At the r2SCAN level, Ga6Y2Ba in P6/mmm shows an electric field gradient Vzz at Ga of -2.62 ×10²¹ V/m², a (Vxx − Vyy)/Vzz at the Ga site of 0.61, a Ga quadrupolar coupling magnitude of 10.8 MHz and a highest Ga NQR frequency of 5.75 MHz.